the trigonal TiSe₂(0001)/tetragonal CuInS₂(101) interface was studied in r2SCAN+rVV10 (remark: this method failed a lab check: work of separation), where its ideal work of separation equals 0.274 J/m².